Calculated properties

crystal & case & method & remark & relaxation energy in charge state +1, from the equilibrium geometry of charge state 0 [eV] & Huang–Rhys factor in charge state +1, starting from the geometry of charge state 0 \\
\hline
monoclinic hafnium oxide & complex formed by the H interstitial and a La-on-Hf substitution (H(i)–La(Hf)), M_tot = 1 μ_B at q = +1, M_tot = 0 μ_B at q = 0, metastable state at q = 0 & DD-r2SCAN & from an extrapolated curve; such values missed their lab check & 1.20 & 39 \\